DFT results

Sn₃Ge₇Si₂ (P3m1, trigonal), neutral Ge-on-Sn antisite (Ge_Sn) (next to 1 Si and 3 Sn), 36-atom cell, μi = μi(pure element) | r2SCAN meta-GGA | formation enthalpy -0.45 eV
La₂Rh₂Bi, (100)-oriented slab, about 8 Å thick, orientation given in the ordered crystal's axes, with neodymium in place of the outermost lanthanum | DFT (PBEsol) | calculated energy gap 0.00 eV
ordered Ge₀.₂₅Si₀.₇₅(110) (I4̄2d, tetragonal), slab thickness 11.6 Å, H-passivated | DFT-LDA | IP 4.67 eV
MgCd4Se5 (Cm) | PET-OMat-S+D3(BJ) (machine-learned potential) | compression modulus 50 GPa